| compound | theory | result |
|---|---|---|
| AgInSe₂(101) grown on AgInS₂(101) | r2SCAN+rVV10 | work of separation W_sep 1.07 J m-2; shortest nearest-neighbour distance across the interface 2.48 Å; dipole-induced potential shift at the interface -0.279 eV |
| Cr(110) deposited on brookite-structured TiO₂(110) | r2SCAN+rVV10 | film–substrate separation 1.25 Å |